Calculated properties

am-InGaZnO4, Zn atom (bonded to 4 O at 1.87 to 2.19 Å) (the lower in coupling of 2 such), no defects, quench #2 by LAK on r²SCAN geometries (remark: such values missed their lab check; a learned potential made the glass) => QCC C_Q for Zn-67 -31.8 MHz